Calculations on 6H hexagonal perovskite RbMgCl3 with r2SCAN+rVV10 yield an energy separation between the two highest valence bands of 0.00 eV.

With DFT (r2SCAN), we obtain for NaAcW2O8 (space group I-4) an energy separation between the two highest valence bands of 0.00 eV.

Calculations on Rb3La2YO6 (space group C2/m) with DFT (r2SCAN) yield an energy separation between the two highest valence bands of 0.04 eV.

With r2SCAN+rVV10, we obtain for Cs2Hg3Cl8 (space group C2/m) an energy separation between the two highest valence bands of 0.09 eV.

Calculations on As2Se2S (space group C2/m) with r2SCAN+rVV10 yield an energy separation between the two highest valence bands of 0.36 eV.

Calculations on FrK5Br6 (space group C2/m) with r2SCAN+rVV10 yield an energy separation between the two highest valence bands of 0.00 eV.

With r2SCAN+rVV10, we obtain for ordered W0.75Mo0.25SeS (space group P-6m2) an energy separation between the two highest valence bands of 0.07 eV.

With DFT (r2SCAN), we obtain for K2CaSi2O5(CO3) (space group P6_322) an energy separation between the two highest valence bands of 0.00 eV.

Calculations on FrNbS4 (space group C2/c) with r2SCAN+rVV10 yield an energy separation between the two highest valence bands of 0.01 eV.

Calculations on BaTm2O4 (space group Pnma) with DFT (r2SCAN) yield an energy separation between the two highest valence bands of 0.00 eV.

Calculations on Cs3K2NpO6 (space group C2/m) with DFT (r2SCAN) yield an energy separation between the two highest valence bands of 0.00 eV.

Calculations on Bi2MoO6 (space group Pbca) with DFT (r2SCAN) yield an energy separation between the two highest valence bands of 0.00 eV.

Calculations on Rb2Pt(H2O2)(CN)4 (space group C2/c) with DFT (r2SCAN) yield an energy separation between the two highest valence bands of 1.62 eV.

Calculations on TlBe2(BO3)F2 (space group R32) with DFT (r2SCAN) yield an energy separation between the two highest valence bands of 0.82 eV.

With DFT (r2SCAN), we obtain for BaHfN2 (space group P4/nmm) an energy separation between the two highest valence bands of 0.00 eV.

With r2SCAN+rVV10, we obtain for PdH2Br6 (space group C2/c) an energy separation between the two highest valence bands of 0.00 eV.

With r2SCAN+rVV10, we obtain for TiCl4 (space group P2_1/c) an energy separation between the two highest valence bands of 0.00 eV.

Calculations on Cs2Be3S4 (space group Ibam) with DFT (r2SCAN) yield an energy separation between the two highest valence bands of 0.03 eV.

Calculations on Li2HgI4 (space group I-42m) with r2SCAN+rVV10 yield an energy separation between the two highest valence bands of 0.00 eV.

Calculations on Cs2LaLuS4 (space group P-3m1) with r2SCAN+rVV10 yield an energy separation between the two highest valence bands of 0.00 eV.

Calculations on ordered Rb0.5K0.375Li0.125Br (space group R-3m) with r2SCAN+rVV10 yield an energy separation between the two highest valence bands of 0.00 eV.

Calculations on PbAlCl5 (space group C2/c) with r2SCAN+rVV10 yield an energy separation between the two highest valence bands of 0.77 eV.

With r2SCAN+rVV10, we obtain for Ge2As2Te5 (space group P-3m1) an energy separation between the two highest valence bands of 0.23 eV.

With DFT (r2SCAN), we obtain for CaCuAsO4 (space group Imma) an energy separation between the two highest valence bands of 0.74 eV.